DFT results

Compound	Space group	Case	Method	Remark	Result
YScO<sub>2</sub>	R-3m	(01-12) surface plane	r2SCAN	-	γ<sub>surf</sub> 0.74 J/m^2
Nb<sub>3</sub>P<sub>4</sub>	P2<sub>1</sub>/c	-	r²SCAN+rVV10	-	atomic volume 15.9 Å^3/atom
MoSiO<sub>5</sub>	Pnma	-	r²SCAN+rVV10	-	atomic volume 12.8 Å^3/atom
Hf2GeAs3	P-4m2	-	r²SCAN+rVV10	-	atomic volume 18.4 Å^3/atom
ZnGe<sub>2</sub>(NH<sub>3</sub>)<sub>2</sub>(CH<sub>3</sub>)<sub>2</sub>SeS<sub>3</sub>	P1	-	HSE06	-	E<sub>form</sub> -0.37 eV/atom
paramontroseite VO<sub>2</sub>	-	(001) surface plane	r2SCAN	-	γ<sub>surf</sub> 0.53 J/m^2
Ti4NbAl	P3m1	-	PBEsol	-	modulus of elasticity in shear 66.3 GPa; modulus of elasticity 170 GPa
CsNdCdTe<sub>3</sub>	Cmcm	-	HSE06	4f levels left out	calculated band gap E<sub>g</sub> 2.14 eV